First-principles data

r2SCAN on r2SCAN+rVV10 geometries gives a Cl atom (bonded to Zr; one of 4 alike) of intact adsorbed ZrCl4 on Si(100)-(2×1), with one H on each dimer atom (coverage 0.85 per nm²) a ground-state Bader charge of Cl of -0.59 e, a Cl Bader charge (core-hole state, incl. hole charge) of 0.09 e, an adsorbate Bader electron gain in the core-hole state (overstates charge transfer) of 0.14 and a spread of initial-state Cl 2p3/2 binding-energy shifts over like sites (maximum minus minimum) of 0.13 eV.
r2SCAN on r2SCAN+rVV10 geometries gives a Cl atom (in ClH3NSi; bonded to Si) of the adsorbed product of the step N-SiHCl2* + NH3 → N-SiHCl(NH2)* + HCl (earlier: SiHCl3 binds at N-H and loses Cl as HCl) on β-Si3N4(0001) with 6.0 NH2 and 6.0 NH per nm² (coverage 0.67 per nm²) (remark: the product may have lower forms) a ground-state Bader charge of Cl of -0.80 e, a Cl Bader charge (core-hole state, incl. hole charge) of 0.01 e and an adsorbate Bader electron gain in the core-hole state (overstates charge transfer) of 0.12.
r2SCAN on r2SCAN+rVV10 geometries gives a Cl atom (bonded to 3 Mo of the surface; one of 4 alike) of reacted Si2Cl6 (split into 2 × ClSi (on Mo) and 4 × Cl (on Mo)) on adsorbate-free Mo (110) facet (0.89 nm⁻² coverage) (remark: other products may be lower) a ground-state Bader charge of Cl of -0.62 e, a Cl Bader charge (core-hole state, incl. hole charge) of -0.10 e, an adsorbate Bader electron gain in the core-hole state (overstates charge transfer) of 0.63 and a spread of initial-state Cl 2p3/2 binding-energy shifts over like sites (maximum minus minimum) of 0.35 eV.
r2SCAN on r2SCAN+rVV10 geometries predicts that a Cl atom (in AlCl; bonded to Al) of the adsorbed product of the step O-H* + O-AlMeCl* → (O)2AlCl* + CH4 (earlier: AlMe2Cl monomer binds at O-H and loses Me as CH4) on a-SiO<sub>2</sub> with OH coverage of 4.1 nm⁻² (0.69 nm⁻² coverage) (remark: one small patch, and a learned potential made the glass; the surface is metastable, as it has a lower form; the product may have lower forms) has a ground-state Bader charge of Cl of -0.80 e, a Cl Bader charge (core-hole state, incl. hole charge) of 0.05 e and an adsorbate Bader electron gain in the core-hole state (overstates charge transfer) of 0.14.
r2SCAN on r2SCAN+rVV10 geometries predicts that a Cl atom (in Cl4Si2; bonded to Si, and to Ru of the surface; Cl-Si 2.21 Å, Cl-surface Ru 2.53 Å) of reacted Si2Cl6 (split into Cl4Si2 (on O and Ru) and 2 × Cl (on Ru)) on 0.25 ML O(hcp)/Ru(0001)-(2×2) (0.99 nm⁻² coverage) (remark: other products may be lower) has a ground-state Bader charge of Cl of -0.64 e, a Cl Bader charge (core-hole state, incl. hole charge) of -0.06 e and an adsorbate Bader electron gain in the core-hole state (overstates charge transfer) of 0.70.
r2SCAN on r2SCAN+rVV10 geometries gives a Cl atom (bonded to Mo; one of 3 alike) of intact adsorbed MoOCl4 on hydroxylated (0001) surface of α-Al<sub>2</sub>O<sub>3</sub> with a bridging OH density of 15.3 nm⁻² (0.73 nm⁻² coverage) (remark: a bond of the surface opens; less sure, as electrons probably drifted into a level that the hole pulls down; a charge-transfer final state, so the main line may lie higher) a Cl Bader charge (core-hole state, incl. hole charge) of 0.10 e and an adsorbate Bader electron gain in the core-hole state (overstates charge transfer) of 0.46.